DFT results

The point defect Ta_i in rutile GeO2 (space group P4_2/mnm) was studied in r2SCAN with HSE06 band edges (remark: a lower state may be missing; spin-orbit coupling matters here, and is left out; less sure for a partly filled d or f shell; an unsure finite-size correction; the host's gap may be too narrow), where its transition level above valence band (+5/+3) equals 2.01 eV, its transition level below conduction band (+5/+3) equals 1.75 eV, its transition level above valence band (+3/+1) equals 3.40 eV and its transition level below conduction band (+3/+1) equals 0.36 eV. Within DD-RSH-CAM, H on O's site in ZrO2 (space group Pca21) (on the 4a site with 3 Zr + 1 O neighbours at a mean 2.23 Å) (remark: the carriers may be the host's own; this method missed its lab check) is found to have a transition level above valence band (+1/-1) of 5.57 eV and a transition level below conduction band (+1/-1) of 0.89 eV. Interstitial C in anatase TiO2 (space group I41/amd) was studied in HSE06 (remark: a lower state may be missing; not converged with the cell's size; the host's gap is unsure; this method missed its lab check), where its transition level above valence band (+4/+3) equals 3.59 eV and its transition level below conduction band (+4/+3) equals 0.10 eV. substitutional Os on the W site in freestanding 2H-WSe2 monolayer was studied in r2SCAN+rVV10 + spin-orbit coupling (remark: such values missed their lab check), where its transition level above valence band (+2/+1) equals -0.47 eV, its transition level below conduction band (+2/+1) equals 1.88 eV, its transition level relative to the vacuum level (+2/+1) equals -5.56 eV, its transition level above valence band (+1/0) equals 0.31 eV, its transition level below conduction band (+1/0) equals 1.10 eV and its transition level relative to the vacuum level (+1/0) equals -4.78 eV.